r²SCAN+rVV10 run on C₄H₉N₇ in P2₁/m, #11 finished: splitting of the top two valence bands = 0.00 eV
DFT (r2SCAN) run on O₇Rb₃ScSi₂ in P6₃/mmc, #194 finished: splitting of the top two valence bands = 0.00 eV
DFT (r2SCAN) run on Bi₂ClLuO₄ in P4/mmm, #123 finished: splitting of the top two valence bands = 0.79 eV
r²SCAN+rVV10 run on As₂BaCa₂ in P3̄m1, #164 finished: splitting of the top two valence bands = 0.00 eV
r²SCAN+rVV10 run on Cs4Sb2S5 in Cm finished: splitting of the top two valence bands = 0.18 eV
r²SCAN+rVV10 run on BCsSe₃ in P2₁/c, #14 finished: splitting of the top two valence bands = 0.10 eV
DFT (r2SCAN) run on CuLaO₈S₂ in P3̄m1, #164 finished: splitting of the top two valence bands = 0.00 eV
DFT (r2SCAN) run on RbPaGeO5 in C2/c finished: splitting of the top two valence bands = 0.20 eV
r²SCAN+rVV10 run on Ca₂PSbZn in P2₁/m, #11 finished: splitting of the top two valence bands = 0.63 eV
DFT (r2SCAN) run on CdO₆Pb₂U in P2₁/c, #14 finished: splitting of the top two valence bands = 0.00 eV
DFT (r2SCAN) run on Y2Ti2O5S2 in I4/mmm finished: splitting of the top two valence bands = 0.00 eV
DFT (r2SCAN) run on ordered GaAs₀.₂₅P₀.₇₅ in P4̄3m, #215 finished: splitting of the top two valence bands = 0.00 eV
r²SCAN+rVV10 run on CsAgIn2Br8 in P-3 finished: splitting of the top two valence bands = 0.00 eV
DFT (r2SCAN) run on lithium tellurate in P4₁22, #91 finished: splitting of the top two valence bands = 0.00 eV
r²SCAN+rVV10 run on Cl₅NbORb₂ in I4mm, #107 finished: splitting of the top two valence bands = 0.00 eV
r²SCAN+rVV10 run on Pd(NH3)2(NO2)2 in P-1 finished: splitting of the top two valence bands = 0.33 eV
r²SCAN+rVV10 run on Zn2PI in I-42d finished: splitting of the top two valence bands = 0.00 eV
DFT (r2SCAN) run on rhodium(III) fluoride in Pnma, #62 finished: splitting of the top two valence bands = 0.13 eV
DFT (r2SCAN) run on B₂Li₂Na₂O₅ in Cmcm, #63 finished: splitting of the top two valence bands = 0.00 eV
DFT (r2SCAN) run on BaLi₃N₃Tc in R3̄, #148 finished: splitting of the top two valence bands = 0.05 eV
r²SCAN+rVV10 run on C₄H₁₀Cl₄HfSe₂ in P2₁, #4 finished: splitting of the top two valence bands = 0.13 eV
DFT (r2SCAN) run on holmium tin oxide pyrochlore finished: splitting of the top two valence bands = 0.00 eV
DFT (r2SCAN) run on KNb₃O₁₂Se₂ in Pbcm, #57 finished: splitting of the top two valence bands = 0.00 eV
DFT (r2SCAN) run on β-gallia in C2/m, #12 finished: splitting of the top two valence bands = 0.18 eV
r²SCAN+rVV10 run on C₉H₁₆N₂O₄S in P2₁, #4 finished: splitting of the top two valence bands = 0.00 eV
DFT (r2SCAN) run on indium oxide fluoride in Pbcm, #57 finished: splitting of the top two valence bands = 0.00 eV
r²SCAN+rVV10 run on Ca₂Cl₈NaSc in P2/m, #10 finished: splitting of the top two valence bands = 0.01 eV
DFT (r2SCAN) run on ordered In₀.₇₅Ga₀.₂₅P in P4̄3m, #215 finished: splitting of the top two valence bands = 0.00 eV
r²SCAN+rVV10 run on SiTe₄Tl₂Zn in I4̄2m, #121 finished: splitting of the top two valence bands = 0.34 eV
DFT (r2SCAN) run on Al₂BiO₈Sb in Cmmm, #65 finished: splitting of the top two valence bands = 0.54 eV
r²SCAN+rVV10 run on Br₅CdGa in C2/c, #15 finished: splitting of the top two valence bands = 0.00 eV
r²SCAN+rVV10 run on C₁₃H₉Cl₂N₅OS₂ in P1̄, #2 finished: splitting of the top two valence bands = 0.14 eV